Simulation summary

lone Fe ad-atom directly on InAs(110), with no layer in between
functional: HSE06//r²SCAN+rVV10
remark: the same calculation in r2SCAN+rVV10 missed its lab check on barriers; the adatom is metastable, as it's lower once it enters or rearranges the surface; it may sink or react before it hops; it lies within the top layers, so is no ordinary adatom; functionals disagree on its spin
activation energy for adatom hopping along the easiest direction: 0.163 eV
adatom migration barrier for hopping in the second most favourable direction: 0.776 eV

B migration along the Ti-terminated Rh(111)/TiN(111) coincidence interface, 16:13 surface unit cells, twist angle 13.9°, in-plane strain in TiN of -0.4% and -0.4%
functional: RPBE
remark: the same calculation in r2SCAN missed its lab check; an idealized interface
substitutional boron energy relative to the most stable boron state there: 1.13 eV
relative energy of interstitial B, referenced to the most stable B state there: 0.00 eV

clean Mo(110) surface, band of the Si-H stretch of SiH bonded to three Mo (one mode per cell) at the reacting site after the step SiH3(NiPr2) → SiH3* + NiPr2*, slab model with a cell area of 1.1 nm²
functional: rev-vdW-DF2
remark: not checked against measurements; the product may have lower forms
absolute IR intensity A per cell (E-field perpendicular to the surface): 30 km/mol

monoclinic HfO2(010) sandwiched between TiN(001) electrodes, O atom (bonded to 3 Hf at 2.02 to 2.26 Å; 2.4 Å from the defect's centre; 4.5 Å into the monoclinic HfO2(010) from the electrode's outer plane) at an O vacancy (4.4 Å into the monoclinic HfO2(010) from the electrode's outer plane) in a stack
functional: r²SCAN ΔSCF
remark: atoms' shifts narrowly missed their lab check; one small model of the interface; the stack has a lower, rebuilt form; the oxide's binding energies are probably too high
O 1s CEBE (zero at E_F, scale calibrated to one measured line): 531.08 eV

plasma-free ALD of Rh metal on Rh(111) by successive pulses of [RhCl(PF3)2]2, CH3CH2I and H2, doses: 10 Pa for 2 s then 100 Pa for 10 s then 100 Pa for 10 s, with 5 s purges
functional: a mean-field microkinetic model on optB88-vdW//rev-vdW-DF2 (worse than guessing on published processes)
remark: this model missed its lab check; unlimited, CVD-like growth from an endless supply of gas, with solid Rh2P favoured; not yet steady
net number of Rh atoms deposited per unit area per cycle at 400 °C: 2.2 atoms/nm²

amorphous 2:1:3 indium-gallium-zinc oxide, Zn atom (bonded to 4 O; 3.59 Å from the defect) at interstitial H (charge -1; as H on metal; nearest metals Ga at 1.6 Å, In at 1.9 Å, Zn at 2.7 Å, Zn at 3.0 Å and Ga at 3.2 Å)
functional: LAK on r²SCAN geometries
remark: such values missed their lab check; a learned potential made the glass; usually not the lowest form at this charge
⁶⁷Zn NQCC (C_Q): 16.7 MHz

non-polar orthorhombic (Pbcn) Hf0.5Zr0.5O2 with Mg on 6.25% of the cation sites and W on 6.25% of the cation sites, stress-free, one quasi-random Hf14Zr14Mg2W2O64 cell
functional: r²SCAN+rVV10
mean q_B(Mg): 1.77 e
mean q_B(Hf): 2.73 e
mean q_B(Zr): 2.70 e
mean q_B(W): 3.17 e
mean q_B(O): -1.34 e

gas-phase dissociative ionization e⁻ + Zr(NH2)3(NMe2) → Zr(NH2)2(NMe2) + NH2⁺ + 2 e⁻
functional: CCSD(T)//ωB97X-D3(BJ)
remark: not checked against measurements
thermochemical reaction threshold ΔE(0 K): 15.36 eV

an extra Nb atom in amorphous Ta75Si25, relaxed from the largest voids, mean over sites
functional: PBEsol on r²SCAN geometries
remark: the same calculation in r2SCAN missed its lab check; a learned potential made the glass; some hops end in hardly any well; single hops understate the barrier to diffusion
lowest single-hop migration barrier: 1.76 eV
E_sol at the TS of the minimum-barrier hop (vs. bulk Nb): 3.00 eV

fluorinated (-111)-oriented surface of monoclinic-phase HfO2 with fluorine at 18.3 atoms per square nanometre, one impact of a neutral 25 eV Br atom, normal incidence, impact parameter 1.14 Å to F (1.0 Å above the top) and 1.30 Å to Hf (0.5 Å below the top), slab at 0 K
functional: r²SCAN molecular dynamics
remark: one trajectory, not a mean
end-of-run kinetic energy of the non-escaping atoms at t = 371 fs: 8.24 eV
rise in the system's potential energy when the run ends at 371 fs: 7.59 eV
energy dissipated by the damping representing the surrounding solid by the end of the 371 fs run: 8.08 eV

IrAl (#221), I_i migration
functional: RPBE on rescaled r²SCAN geometries
remark: not checked against measurements; the real crystal is probably full of vacancies, unlike this ideal one; the small cell strains the interstitial, raising its energy; the small cell strains the saddle, raising its energy
migration barrier for 3D diffusion without ZPE correction: 1.12 eV
migration energy E_m for three-dimensional diffusion including r2SCAN ZPE: 1.11 eV

gas-phase ion-pair formation e⁻ + SiCl3(OiPr) → SiCl2(OiPr)⁺ + Cl⁻ + e⁻
functional: CCSD(T)//ωB97X-D3(BJ)
remark: not checked against measurements
thermochemical reaction threshold ΔE(0 K): 8.34 eV

initially bare Al(111), then modified (added F: 4.8 per nm²), recoil ejection of AlF from the surface, kick along the outward normal to the group AlF as a whole with ligands that it shared with its neighbours, which has 8 Al-Al and 1 F-Al bonds to the surface and whose Al lies 4.36 Å below the highest atom, 0.83 nm² cell at 0 K, one trajectory after a recoil of 5.486 eV
functional: r²SCAN molecular dynamics
magnetization integrated over the atomic spheres of the AlF at 154.19 fs: 0.03 Bohr magnetons
magnetization integrated over the atomic spheres of the AlF at 190.15 fs: 0.04 Bohr magnetons
magnetization integrated over the atomic spheres of the AlF at 229.38 fs: 0.05 Bohr magnetons
magnetization integrated over the atomic spheres of the AlF at 275.14 fs: 0.03 Bohr magnetons

amorphous In-Ga oxide (In:Ga = 1:2), Ga atom (bonded to 5 O; 3.59 Å from the defect) at an O vacancy holding one H (charge -1; as H on metal; the missing O was bonded to 1 In and 2 Ga; nearest metals Ga at 1.8 Å, In at 2.1 Å, Ga at 2.4 Å, In at 3.0 Å and Ga at 3.6 Å)
functional: r2SCAN
remark: not checked against measurements; a learned potential made the glass; it may ionize in a larger cell; metals trap two of the electrons, and in HSE06 such forms are almost never as stable as charge +1; without the cell's charged background, about 0.2 eV higher per unit of positive charge; with the core hole its sign may differ
initial-state gallium 1s core-electron binding energy minus its mean value in the film without defects: 0.22 eV
defect-induced initial-state shift in the Ga 1s binding energy of the same atom: -0.01 eV

clean W(110) surface, C atom (in CO; bonded to O, and to 4 W of the surface) of the adsorbed product of the step CCTBA → CO* + C11H10Co2O5* (CCTBA dissociates at its Co-C bond), areal coverage of 0.88 per square nanometer
functional: r²SCAN ΔSCF on r²SCAN+rVV10 geometries
remark: not checked against measurements; the product may have lower forms
core-level C 1s binding-energy shift (relative to C bonded to O and Co in gaseous CCTBA, a mean over 6 such atoms, after adding the adsorbate-free surface's work function): -3.61 eV
initial-state part of the C 1s shift (relative to C bonded to O and Co in gaseous CCTBA, a mean over 6 such atoms, after adding the adsorbate-free surface's work function): -0.41 eV
final-state (screening) part of the C 1s shift (relative to C bonded to O and Co in gaseous CCTBA, a mean over 6 such atoms, after adding the adsorbate-free surface's work function): -3.20 eV

amorphous Ga2O3, O atom (neighbours Ga at 1.84 Å (which has 4 O), Ga at 1.96 Å (4 O), Ga at 2.08 Å (6 O); 2.44 Å from the defect) at interstitial H (charge -1; as H on metal; nearest metals Ga at 1.6 Å, Ga at 1.9 Å, Ga at 2.9 Å, Ga at 3.0 Å and Ga at 3.4 Å)
functional: r2SCAN
remark: not checked against measurements; a learned potential made the glass; usually not the lowest form at this charge; includes a lasting rearrangement of the glass; without the cell's charged background, about 0.2 eV higher per unit of positive charge; with the core hole its sign may differ
initial-state oxygen 1s core-electron binding energy minus its mean value in the film without defects: -0.63 eV
defect-induced initial-state shift in the O 1s binding energy of the same atom: -0.63 eV

beta-Si3N4, vacancy–C complex (V_N–C_Si), 3-fold Si-coordinated N site, mean distance 1.74 Å, total magnetic moment 1 μB for q = 0 and 0 μB for q = -1, metastable configuration for q = 0
functional: r²SCAN + one-dimensional multiphonon theory with HSE06 coupling
remark: other routes probably dominate; such values missed their lab check badly, and real capture can be far faster
σ_p (direct multiphonon, 300 K, q = -1): 3.5e-18 cm²

antiferrodistortive SrTiO3, substitutional vanadium impurity at the Ti site, spin state with total moment 0 μB for defect charge +1 and 1 μB for defect charge 0
functional: r2SCAN
remark: the carrier changes its orbital on the way; depends on the cell's size; may include a distortion of the host itself; from an extrapolated curve; such barriers missed their lab check, and real ones can be far lower
classical electron capture barrier at charge +1 from the configuration coordinate diagram: 0.03 eV

gaseous GaCl3(PMe3), name: trichloro(trimethylphosphine)gallium
functional: binary-encounter-Bethe (BEB) theory on G0W0 levels//ωB97X-D3(BJ)
remark: not checked against measurements
Maxwell-averaged electron ionisation rate coefficient ⟨σv⟩ at T_e = 2 eV: 5.7e-16 m³/s
Maxwell-averaged electron ionisation rate coefficient ⟨σv⟩ at T_e = 3 eV: 5.1e-15 m³/s
Maxwell-averaged electron ionisation rate coefficient ⟨σv⟩ at T_e = 5 eV: 3.5e-14 m³/s
Maxwell-averaged electron ionisation rate coefficient ⟨σv⟩ at T_e = 10 eV: 1.8e-13 m³/s

TaSi2 (#180), vacancy-mediated Zr diffusion, substituting for Ta, as a complex with a vacant Ta site
functional: r2SCAN
remark: this method missed its lab check; an upper bound
activation energy of diffusion at a fixed vacancy concentration: 5.67 eV

alpha-As2Se3, substitutional Nb impurity at the As site (Nb_As), occupying 4e with 3 Se neighbours at an average 2.43 Å
functional: DD-RSH-CAM
remark: a further charge may be stable
highest stable charge q: 2 e
lowest thermodynamically stable charge state: -2 e

interfacial Li at coincident Cu(111)/Ru(0001), one solute atom per 0.72 nm², with Ru strained -2.7% and -2.7% to fit a 13:12 surface-cell match at 16.1° rotation
functional: PBEsol
remark: the same calculation in r2SCAN missed its lab check; an idealized interface, with no sites tried inside the Ru; the conductor would break within itself first
Δ(2γ_int) per solute atom in the Rice-Wang model, solute on the Cu fracture surface (negative = embrittling): -0.64 eV

cristobalite-like GeSe₂ (I4̄2d), Er-for-Ge substitution, Δμi = 0 for all elements, relative to the elemental phases
functional: rev-vdW-DF2 with HSE06 band edges
remark: not converged with the cell's size; the guest's 4f shell is frozen; not checked against measurements
defect formation energy with E_F halfway between the VBM and CBM: -2.30 eV
favoured charge state with the Fermi energy at the middle of the band gap: -1 e

CH3NC(CH3)NCH2(ads) on CoSi2(110) with Co/Si termination
functional: rev-vdW-DF2
remark: this method missed its lab check
E_ad (negative = bound): -3.37 eV
formation energy w.r.t. CH4(g) + NH3(g) + H2(g): 2.77 eV

protolytic elimination of HCl from VOCl3 + H2O2 to form VO(OOH)Cl2 in the gas phase
functional: ωB97X-D3(BJ)
newly formed V–O bond distance in product 1: 1.77 Å
Mayer bond order of the first product's new vanadium–oxygen bond: 1.22
Hirshfeld charge q(V) in the first product: 0.48 e
new H–Cl bond length in the second product: 1.28 Å
MBO(H–Cl) for the new bond in the second product: 0.99

elementary step cyclo[C(CH3)N(CH3)SiN(CH3)]* → SiN(C(CH3)(NCH3))(CH3)* on the Co(0001) surface
functional: harmonic transition-state theory on RPBE//rev-vdW-DF2
log10(k_f/s⁻¹) at 200 °C: 8.9
log10(k_f/s⁻¹) at 300 °C: 9.6
log10(k_f/s⁻¹) at 400 °C: 10.1
log10 k_b(300 °C) in s⁻¹, backward reaction: 1.2

OH-terminated amorphous InGaZnO4 (6.9 OH nm⁻²), O atom (in C5H8InO3; bonded to H and In, and to In of the surface; donating an H bond to O) of the adsorbed product of the step O-In(acac)2* + H2O → O-In(OH)(acac)* + Hacac (earlier: In(acac)3 binds at O-H and loses acac as Hacac), areal coverage of 0.86 per square nanometer
functional: HSE06 ΔSCF on r²SCAN+rVV10 geometries
remark: not checked against measurements; one small patch, and a learned potential made the glass; the surface is metastable, as it has a lower form; the product may have lower forms
ΔE_B(O 1s) relative to O bound to 2 H in H2O(g): -4.37 eV

interstitial Ti in amorphous HfO2, averaged over the lowest-energy site in each cell
functional: DD-PBE0 on r²SCAN geometries
remark: not checked against measurements; a learned potential made the glass; an electronic state is unsure; charge or spin leaves the guest in some cells
charge-state transition level (2+/+) referenced to the VBM: 4.24 eV
charge-state transition level (+/0) referenced to the VBM: 4.83 eV

near-interfacial O_i defect in an a-Al2O3/a-InGaZn4O7 stack, 0.1 Å from interface 1 in a-Al2O3, bonded to 2 O for q = +2 and to 2 Al + 3 Zn for q = -2
functional: HSE06
remark: one site in one model; a metastable level; includes a wider rearrangement of the stack; the defect moves or rebonds away from this site; not converged with the cell's size; this method missed its lab check
defect level (-1/-2) above E_V of a-InGaZn4O7: 1.18 eV
conduction band minimum of amorphous InGaZn4O7 minus the (-1/-2) charge transition level: 1.29 eV
defect level (-1/-2) above E_V of a-Al2O3: 1.04 eV
conduction band minimum of amorphous Al2O3 minus the (-1/-2) charge transition level: 4.40 eV

reaction Ir(C2H4)2(Cp)* → Ir(C2H4)(Cp)* + C2H4* on Ir(211) precovered with 7.7 CO per nm², periodic surface cell of 1.82 square nanometres
functional: RPBE//rev-vdW-DF2
remark: any barrier to entering the layer is left out
transition-state energy referenced to the vapour-phase reactant: 2.01 eV

alpha-Al2O3 (#167), Y–Y complex (Y_Al–Y_Al), charge -1, spin 1/2, about C1 symmetry, nucleus: O with 3 Al at 1.79 to 1.97 Å and 1 Y at 2.11 Å, 3.25 Å from the atom with the most spin
functional: r²SCAN on HSE06 geometries
local spin population from Voronoi analysis: 0.106 electrons

restructured C54 TiSi2(001) with 3.8 Br nm⁻² adsorbed on the initially bare surface, in-plane supercell area: 1.57 nm2
functional: r²SCAN+rVV10
remark: a rebuilt layer, which a real surface needn't reach; from a provisional projection
mean ICOHP per Br-Ti bond, added Br with 1 Ti neighbors: -3.99 eV
ICOBI-derived mean bond order of Br–Ti bonds formed by added Br having 1 Ti in the first coordination shell: 0.84